First-principles data

Q: What does PET-OMat-S (machine-learned potential) give for a neutral S interstitial in Zn7S5SeTe (R3m) (42-atom cell, from the pure elements)?
A: The defect formation energy is 1.08 eV.

Q: What does PET-MAD-S 1.6 (machine-learned potential) give for a neutral Si-on-Ge antisite (site 3 of 3) in Ge3Si11 (Cm) (28-atom cell, Si-rich)?
A: The defect formation energy is 0.00 eV.

Task: estimate the MACE-MPA-0 (machine-learned potential) result for the neutral point defect K(i) in NiK2Br5 (I4mm, tetragonal) (32-atom supercell, elemental reference states) (remark: doubtful: it relaxed to a cell whose proportions differ from the given one's by over 8%).
Answer: defect formation energy -2.80 eV

Q: What does r2SCAN give for the neutral point defect Ti(Si) in Ni2TiSi2 (I4/mmm, tetragonal) (25-atom supercell, elemental reference states)?
A: The defect formation energy is 2.33 eV.